First-principles data

Zr₂GeSiO₈ in Imm2 by r2SCAN → atomic volume 10.7 Å3/atom
Nb₄Pt₃P₈ in P-4m2 by r2SCAN → mean density of states in a window of roughly ±0.4 eV centred on E_F 0.424 states/eV per atom
Cd₂SSe in Cm by PBEsol → hole eff. mass (directional harmonic avg.) 0.237 m_0
tetragonal BTO, -1% biaxial strain in the (100) plane by r2SCAN → lowest ω_opt(Γ) (< 0 if imaginary) -172.6 cm⁻¹, ε_∞ (isotropic average) 5.532, orientationally averaged refractive index in the long-wavelength limit 2.352 [observed: unstrained BaTiO3 (P4mm): electronic permittivity 5.8 (from n squared), refractive index 2.4 (average index)]
Mn₆InGaC₂ in P4/mmm by PBE → mean density of states in a window of roughly ±0.2 eV centred on E_F 0.734 states/eV per atom, spin polarisation in the vicinity of the Fermi level -43.75 %, largest atomic spin magnetic moment 2.544 μB
RuPd₂NiSi₈ in Cm by WC (remark: doubtful: it includes the strain energy of another functional's geometry) → formation energy -0.34 eV/atom
HfZr3Se8 in Amm2 by PBEsol (remark: doubtful: the gap is so narrow that the bands may be inverted) → m_e* 0.53 m_0
RbCaBr₂I in Pmma, +1.2% uniaxial strain along [001] by PBE (remark: doubtful) → hole eff. mass (directional harmonic avg.) 1.056 m_0